Calculated properties

compound; case; method; remark; min. N-C bond distance [Å]; largest bonded N–C distance [Å]; d(N–Si_surf) [Å]; perpendicular height above the outermost heavy atom of the adsorbate-free substrate [Å]
dehydrated amorphous SiO2 surface exposing strained silicon atoms and bearing 1.4 free OH groups per square nanometer; N atom (bonded to 2 C, and to Si of the surface) of intact adsorbed imidazole, adsorbate coverage of 0.69 per nm²; r2SCAN+rVV10; "one small patch, and a learned potential made the glass; the surface is metastable, as it has a lower form"; 1.33; 1.38; 1.87; 0.1